Calculated properties

formula, space group, theory, ΔH_mix relative to HgZnSSe (Cm) and HgZnSTe (Cm) [meV per atom]
ordered Hg₀.₅Zn₀.₅S₀.₅Te₀.₂₅Se₀.₂₅, "Cm, No. 8", r2SCAN, 5.778